Calculated properties

According to HSE06 hybrid DFT, PmBiO₂Br₂ (P4mm) (remark: 4f levels left out) has a calculated band gap including spin-orbit coupling of 2.77 eV and a calculated direct band gap with SOC of 3.11 eV.
At the r2SCAN meta-GGA level, Ti4MnSb2 (I4/mcm) shows a mean spins by Hirshfeld partitioning (Mn) of 2.27 μB.
According to r2SCAN with spin–orbit coupling, hole-type charge carriers in Sr₅Si₂N₆ (C2/c) has a thermoelectric power (TEP) at room temperature with doping of 1e+21 per cubic centimetre of 62 μV K⁻¹.
According to r2SCAN with spin–orbit coupling, BaMnP₂S₈ (P3̄) has a μ_orb of Mn (spins ∥ c) of -0.001 μB and an orbital moment μL of Mn for spins parallel to the a axis of 0.006 μB.
According to r2SCAN meta-GGA, Mg₂Ir₃Si (R3̄m) has an Ir quadrupolar coupling constant CQ (absolute value) of 589 MHz and a highest zero-field quadrupole resonance frequency of the Ir nuclei of 295 MHz.
At the r2SCAN meta-GGA level, CaPt₂Zn₃ (P6/mmm) shows an electric field gradient (EFG) Vzz at platinum nuclei of 2.59 ×10²¹ V/m² and an asymmetry parameter η of the Pt EFG tensor of 0.00.
At the r2SCAN with HSE06 band edges level, Nb(Sn) in CdSnF₆ (R3̄) (under the most favorable growth conditions for the defect) (remark: further charges may be stable) shows a defect formation energy ΔHD,q (q = +1, EF = EV) of -4.66 eV and a defect formation energy ΔHD,q (q = 0, EF = EV) of 0.94 eV.
According to r2SCAN+rVV10, BaZn (P6₃/mmc) has a Ba 5d PDOS at EF (states/eV/Ba atom) of 0.52 and a Zn 3d PDOS at EF (states/eV/Zn atom) of 0.003.